TaCuLi₄O₆ (space group C2, No. 5) was studied in r2SCAN, where its nearest neighbours (Cu–O) equals 1.99 Å, its nearest neighbours (Ta–O) equals 1.99 Å and its nearest neighbours (Li–O) equals 2.04 Å.
Within r2SCAN, NH₄CsF₂ (space group Pnma, No. 62) is found to have a bulk modulus of 18 GPa.
Within r2SCAN+U, CrInBi₂O₆ (space group P2₁/c, No. 14) is found to have an electrons per atom (filled shells, Bi 6s) of 1.8, a band centre from the valence band top (filled shells, Bi 6s) of -8.82 eV, an electrons per atom (filled shells, Bi 6p) of 1.3, a band centre from the valence band top (filled shells, Bi 6p) of -4.38 eV, an electrons per atom (filled shells, In 5s) of 0.5 and a band centre from the valence band top (filled shells, In 5s) of -6.38 eV.
Within r2SCAN, In₃Zn₃Y₂ (space group Pmmm, No. 47) is found to have an electrons per atom (filled shells, Y 4d) of 2.6, a band centre from the Fermi level (filled shells, Y 4d) of -1.81 eV, an electrons per atom (filled shells, Zn 3d) of 10, a band centre from the Fermi level (filled shells, Zn 3d) of -7.15 eV, an electrons per atom (filled shells, In 5s) of 1.2 and a band centre from the Fermi level (filled shells, In 5s) of -5.52 eV.